First-principles data

Within HISS, a phosphorus atom occupying a sulfur lattice site (P$_{S}$) in zinc-blende ZnS (F-43m) (net spin moment: 0 μB for charge +3, 1 μB for charge +2) (remark: it has rearranged away from the named sites; a lower electronic state was found; one charge is never the lowest (negative U); such values missed their lab check) is found to have a reorganization energy in charge state +3, from the optimized geometry of charge state +2 of 1.39 eV and a reorganization energy in charge state +2, from the optimized geometry of charge state +3 of 2.46 eV.
Within HISS, an interstitial fluorine atom complexed with a hafnium atom occupying a silicon lattice site (F$_{i}$–Hf$_{Si}$) in low quartz (SiO$_2$) (total magnetic moment 0 μB for q = +1 and 1 μB for q = 0, metastable configuration at q = +1) (remark: the same atoms are lower as another defect; a lower electronic state was found; such values missed their lab check) is found to have a reorganization energy in charge state +1, from the optimized geometry of charge state 0 of 2.54 eV and a reorganization energy in charge state 0, from the optimized geometry of charge state +1 of 5.23 eV.
An interstitial hydrogen atom complexed with a zinc vacancy (H$_{i}$–V$_{Zn}$) in wurtzite ZnO (net spin moment: 2 μB for charge +1, 1 μB for charge 0) was studied in DFT-HSE06 (remark: from an extrapolated curve; such values missed their lab check), where its reorganization energy in charge state +1, from the optimized geometry of charge state 0 equals 0.67 eV and its Huang–Rhys factor for lattice relaxation after the charge-state change 0 → +1, evaluated in charge state +1 equals 24.
Within DFT-r2SCAN, As on Ga's site next to interstitial H in zinc-blende GaAs (F-43m) (net spin 0 μB at charge +1 and 1 μB at charge 0, in a metastable form at charge +1) (remark: one charge is never the lowest (negative U); such values missed their lab check) is found to have a reorganization energy in charge state +1, from the optimized geometry of charge state 0 of 0.11 eV, a Huang–Rhys factor for lattice relaxation after the charge-state change 0 → +1, evaluated in charge state +1 of 5.0, an effective phonon energy at charge +1, +1/0 configuration coordinate of 20 meV, a reorganization energy in charge state 0, from the optimized geometry of charge state +1 of 0.11 eV, a Huang–Rhys factor for lattice relaxation after the charge-state change +1 → 0, evaluated in charge state 0 of 5.2 and an effective phonon energy at charge 0, +1/0 configuration coordinate of 20 meV.
Within DD-r²SCAN, an oxygen vacancy complexed with a carbon atom occupying an oxygen lattice site (V$_{O}$–C$_{O}$) in baddeleyite-type HfO$_2$ (on O bonded to 4 Hf at 2.20 Å on average and O bonded to 4 Hf at 2.20 Å on average, magnetization 1 μB per cell at charge -1 and 0 μB per cell at charge -2, not the lowest-energy form at charge -1) (remark: such values missed their lab check) is found to have a reorganization energy in charge state -1, from the optimized geometry of charge state -2 of 0.93 eV, a Huang–Rhys factor for lattice relaxation after the charge-state change -2 → -1, evaluated in charge state -1 of 28, an effective phonon energy at charge -1, -1/-2 configuration coordinate of 26 meV, a reorganization energy in charge state -2, from the optimized geometry of charge state -1 of 0.90 eV, a Huang–Rhys factor for lattice relaxation after the charge-state change -1 → -2, evaluated in charge state -2 of 27 and an effective phonon energy at charge -2, -1/-2 configuration coordinate of 27 meV.
Within DFT-HSE06, interstitial H in Cu2O (Pn-3m) (net spin 1 μB at charge 0 and 0 μB at charge -1, in a metastable form at charge -1) (remark: such values missed their lab check) is found to have a reorganization energy in charge state 0, from the optimized geometry of charge state -1 of 0.19 eV, a Huang–Rhys factor for lattice relaxation after the charge-state change -1 → 0, evaluated in charge state 0 of 10, an effective phonon energy at charge 0, 0/-1 configuration coordinate of 16 meV, a reorganization energy in charge state -1, from the optimized geometry of charge state 0 of 0.16 eV, a Huang–Rhys factor for lattice relaxation after the charge-state change 0 → -1, evaluated in charge state -1 of 9.9 and an effective phonon energy at charge -1, 0/-1 configuration coordinate of 13 meV.
A native gallium interstitial complexed with a phosphorus atom occupying a nitrogen lattice site (Ga$_{i}$–P$_{N}$) in wurtzite GaN (total magnetic moment 0 μB for q = +3 and 1 μB for q = +2, metastable configuration at q = +2) was studied in DD-r²SCAN (remark: one charge is never the lowest (negative U); such values missed their lab check), where its reorganization energy in charge state +3, from the optimized geometry of charge state +2 equals 0.74 eV, its Huang–Rhys factor for lattice relaxation after the charge-state change +2 → +3, evaluated in charge state +3 equals 19, its effective phonon energy at charge +3, +3/+2 configuration coordinate equals 35 meV, its reorganization energy in charge state +2, from the optimized geometry of charge state +3 equals 0.65 eV, its Huang–Rhys factor for lattice relaxation after the charge-state change +3 → +2, evaluated in charge state +2 equals 17 and its effective phonon energy at charge +2, +3/+2 configuration coordinate equals 33 meV.
Within DD-r²SCAN, nitrogen on the boron site (N$_{B}$) in hexagonal BN (net spin moment: 1 μB for charge +1, 0 μB for charge 0) (remark: such values missed their lab check) is found to have a reorganization energy in charge state +1, from the optimized geometry of charge state 0 of 1.11 eV, a Huang–Rhys factor for lattice relaxation after the charge-state change 0 → +1, evaluated in charge state +1 of 30, an effective phonon energy at charge +1, +1/0 configuration coordinate of 33 meV, a reorganization energy in charge state 0, from the optimized geometry of charge state +1 of 0.95 eV, a Huang–Rhys factor for lattice relaxation after the charge-state change +1 → 0, evaluated in charge state 0 of 12 and an effective phonon energy at charge 0, +1/0 configuration coordinate of 72 meV.